Calculated properties

monoclinic hafnium oxide, nearest-neighbor Y(Hf)–F(O) pair, in its lowest form at each charge | r2SCAN meta-GGA (remark: not checked against measurements) | defect relaxation volume in charge state -1 at EF = E_VBM 9.9 Å³ | V_rel (q = -1, EF = CBM) 9.0 Å³
nickel [Fm-3m], [010]-oriented step edge on the (100) face, unreconstructed, one layer high, from the vicinal (701) surface with terraces 12.1 Å wide | DFT (PBEsol) | E_step(unrelaxed) − E_step(relaxed) per step period 61 meV | excess broken bonds over the flat terrace per repeat unit of the step edge (bond length ≤ 2.94 Å) 2 | step-edge repeat length 3.46 Å | height of the surface step 1.73 Å
gaseous TiCl2Br, name: bromodichlorotitanium | G0W0@ωB97X-D3(BJ)//ωB97X-D3(BJ) (remark: not checked against measurements) | IE of occupied level 1, numbered from the top with degenerate levels merged 9.6 eV | IE of occupied level 2, numbered from the top with degenerate levels merged 11.3 eV | IE of occupied level 3, numbered from the top with degenerate levels merged 11.5 eV | IE of occupied level 4, numbered from the top with degenerate levels merged 12.3 eV | IE of occupied level 5, numbered from the top with degenerate levels merged 12.4 eV | IE of occupied level 6, numbered from the top with degenerate levels merged 12.6 eV
B-substituted diamond (Fd-3m, B/(B+C) = 0.781%, B content 1.4×10²¹ cm⁻³), periodic array of neutral dopants, at the undoped r2SCAN lattice, no spin-orbit coupling | LAK on r2SCAN geometries (remark: not checked against measurements) | depth of EF below the valence-band edge for rigid undoped-host bands with the same hole count 0.345 eV | Fermi-level density of states N(EF) for the same number of holes in rigid host bands 6.2e+21 per eV per cm³
amorphous In-Ga-Zn oxide (In:Ga:Zn = 1:4:1), Zn atom (bonded to 5 O at 1.91 to 2.22 Å), defect-free, quenched sample 5 | r2SCAN with semicore states (remark: such values missed their lab check; a learned potential made the glass) | nuclear quadrupole coupling constant C_Q of ⁶⁷Zn -15.1 MHz
cubic diamond (carbon), nearest-neighbor V(C)–Sn(C) pair, charge +1, spin 1/2, about C2h symmetry, nucleus: C with 4 C at 1.54 to 1.56 Å, 4.49 Å from the atom with the most spin, mean of 4 alike | r2SCAN on HSE06 geometries (remark: in a test radical the isotropic part was over 25% off the all-electron value) | carbon-13 contact hyperfine coupling 4.13 MHz | b(¹³C) (where A∥ = a + 2b) 0.76 MHz
MoCl3F + HF → MoCl2F2 + HCl (gas-phase protonolysis) | ωB97M-V//ωB97X-D3(BJ) (remark: this method missed its lab check on activation energies) | activation enthalpy at 298 K relative to the separated reactants on the triplet surface 34.5 kJ/mol
cubic indium phosphide [F-43m], nearest-neighbor N(P)–Be(In) pair, charge +2, Cs symmetry, local vibrational mode: the highest of 9 found about its light atoms, shared by the defect's Be and N | r2SCAN meta-GGA | KE(defect N)/KE(mode) 0.59 | KE(defect Be)/KE(mode) 0.34 | fraction of the mode's kinetic energy on a P atom 1.62 Å from the defect's N atom 0.07 | displacement angle θ relative to ⟨111⟩ (defect N) 13 °
N2O(ads) on O-precovered Mo(110) with an O areal density of 10.7 × 10^14 cm⁻², 1.12 nm² cell | RPBE//rev-vdW-DF2 (remark: the same calculation in rev-vdW-DF2 missed its lab check on clean surfaces; the layer rearranges into a higher form than its reference, and a lower one may exist; an adsorbed state may be short-lived; it may split as it lands; the layer has a lower arrangement that the search missed) | Ead (negative = bound) -0.51 eV
RhCl(CO)2 adsorbed on Si-terminated MnP-type RhSi(011) (axes b < a < c) precovered with 7.6 CH3 per nm², 1.58 nm² cell | r2SCAN+rVV10//rev-vdW-DF2 (remark: the same calculation in rev-vdW-DF2 missed its lab check on clean surfaces; the surface itself rearranges; the layer rearranges into a higher form than its reference, and a lower one may exist; the search may have missed a lower arrangement of the layer) | Ead (negative = bound) -2.15 eV
HfSiO4 [I41/amd], P on Si's site next to a vacancy of Si, charge 0, C1 symmetry, local vibrational mode: the highest of 2, mainly a stretch of O-O | r2SCAN meta-GGA (remark: its lab check passed, but had no case like this; may lie within the host's longitudinal optical band) | harmonic vibrational wavenumber 1158 cm^-1
CHCHCHCC* + O* → CCHCHCC* + OH* on Ir(100) | harmonic transition-state theory on RPBE//rev-vdW-DF2 (remark: a lower minimum lies just before the saddle) | base-10 logarithm of the per-site forward rate constant in s⁻¹ at 200 °C and unit coverages 7.7 | base-10 logarithm of the per-site forward rate constant in s⁻¹ at 300 °C and unit coverages 8.6 | base-10 logarithm of the per-site forward rate constant in s⁻¹ at 400 °C and unit coverages 9.2
fluorine incorporated in place of oxygen in a low-density amorphous InGaZnO4 network (mass density 5.24 g/cm³), at an O site originally bonded to Ga at 1.82 Å, Ga at 1.89 Å, Zn at 2.03 Å | HSE06 (relaxed in HSE06) (remark: a learned potential made the glass; not checked against measurements; one site in one model) | Fermi level, counted upwards from the conduction band minimum, at which the ion takes two electrons and parts into a neutral O vacancy and a distant ion (charge +1) 0.58 eV
ZrO2 (polar orthorhombic Pca2₁) doped with Gd on 12.5% of the cation sublattice and charge-balanced by vacancies on 3.12% of O sites, clamped to the polar phase's (001) plane at +2% biaxial strain, in its own lowest orientation, one quasi-random Zr28Gd4O62 cell | r2SCAN+rVV10 (remark: not checked against measurements) | shortest edge length of the pseudo-cubic unit cell 5.054 Å | intermediate pseudocubic lattice parameter 5.212 Å | longest edge of the pseudocubic cell 5.399 Å
alpha-quartz silica, nearest-neighbor Cu(i)–Hf(Si) pair, charge +2, spin 1/2, about C1 symmetry, nucleus: Si with 4 O at 1.57 to 1.68 Å, 2.77 Å from the atom with the most spin | PBEsol on HSE06 geometries | Voronoi spin population of the atom -0.001 electrons
additional F atom in a-Ru70Ta30, in one cell, at the most stable site, with nearby atoms Ta 2.08, Ta 2.10, Ru 2.33, Ru 2.35 Å away, without zero-point energy | RPBE on rescaled r2SCAN geometries (remark: not checked against measurements; a learned potential made the glass) | solution energy per atom at the energetically most favourable site, relative to F2(g) -1.50 eV
an O vacancy near the interface of SiO2 on Si0.75Ge0.25(110) strained to Si, 2.4 Å into the amorphous SiO2 from interface 1, at a site bonded to 2 Si | TASK (remark: one site in one model; shallow levels aren't counted) | defect charge q stable over the whole Si0.75Ge0.25 bandgap 0.00 e
perovskite BaTiO3 with 1 Al for Ti and 1 Nb for Ti in 8 formula units, lowest arrangement found, stress-free, space group Cm, pseudocubic axes a ≤ b ≤ c | DFT-LDA (remark: the same calculation in PBEsol on the r2SCAN+rVV10 structure missed its lab check) | optical dielectric constant along the a axis 6.04 | high-frequency dielectric constant along b 6.01 | high-frequency dielectric constant along c 6.01
interstitial Ga in amorphous La2O3, charge +3, Fermi level at mid-gap, mean over cells' lowest sites | DD-PBE0 on r2SCAN geometries (remark: not checked against measurements; a learned potential made the glass; the glass settled further in some cells; this method may prefer other sites) | E_sol (ref. free Ga atom) -4.97 eV
subsurface interstitial O under the TiN(100) surface, the most weakly bound atom of an adsorbed layer of 9.8 O atoms/nm² (7 per cell), with the others left on the surface, most stable site 2.15 to 4.3 Å deep | r2SCAN+rVV10 on rescaled rev-vdW-DF2 geometries (remark: the same calculation in rev-vdW-DF2 missed its lab check on pure metals; metastable, as a structure with a displaced host atom lies over 1 eV lower; reference state: metastable, as a structure with a displaced host atom lies over 1 eV lower) | ΔE relative to on-surface O 3.29 eV
wet-etch reaction in which aqueous OH⁻ breaks the Si-Si bond of silicon modeled as a Si(SiH3)2(OH)-SiH3 cluster, 6 further explicit waters, etchant at 1 mol/L, associative path | ωB97M-V/SMD//B3LYP-D4 (remark: this method missed its lab check) | G_rel of the reactant complex (RC) at 25 °C, with the infinitely separated reactants set to zero -19.5 kJ/mol | first transition-state free energy with respect to infinitely separated reactants (silicon–oxygen bond formation and hydrogen transfer, 25 °C) 26.0 kJ/mol | ΔG for forming the first intermediate, an adduct, from the separate reactants at 25 °C 9.3 kJ/mol | relative Gibbs energy of TS2 (Si-Si cleavage, 25 °C, separated reactants = 0) 19.2 kJ/mol | ΔG of the second intermediate vs. separated reactants (bond broken, new group bound to the center, 25 °C) 2.1 kJ/mol | G_rel of the 3rd TS (H transfer, T = 25 °C, zero at separated reactants) 4.7 kJ/mol
fluorine incorporated in place of oxygen in an amorphous oxide of In, Ga and Zn in the atomic ratio 5:1:3, at an O site originally bonded to Ga at 1.85 Å, Zn at 1.94 Å, Zn at 1.95 Å | HISS (remark: a learned potential made the glass; not checked against measurements; one site in one model; a lower form exists) | Fermi level, counted upwards from the conduction band minimum, at which the ion takes two electrons and parts into a neutral O vacancy and a distant ion (charge +1) 0.85 eV
amorphous ternary oxide containing indium and zinc in a mole ratio of 1 to 5, In atom (neighbours O at 2.13, 2.15, 2.17 and 2.32 Å; H at 2.22 Å; nearest metal Zn at 2.79 Å; 2.15 Å from the defect) with the most spin in its sphere at an O vacancy holding one H (charge 0; as H on metal; the missing O was bonded to 2 In and 1 Zn; nearest metals Zn at 2.0 Å, In at 2.1 Å, In at 2.6 Å, Zn at 2.8 Å and Zn at 3.0 Å) | r2SCAN meta-GGA (remark: a learned potential made the glass; it may ionize in a larger cell; this form is never the stable one in HSE06) | site-projected s spin magnetisation (PAW sphere) 0.078 electrons | α minus β p-electron population in the atom's PAW sphere 0.060 electrons | net spin of d character in the atom's projector augmented-wave sphere 0.008 electrons
tungsten [Im-3m], ordered alloy with Be substituting for 1 of 16 W atoms, neutral W15Be cell of symmetry Pm-3m, in tension along [100], other stresses relaxed | r2SCAN meta-GGA | [010] lateral strain at a longitudinal tensile strain of 15% -4.8 % | [010] lateral strain at a longitudinal tensile strain of 17.5% -5.8 %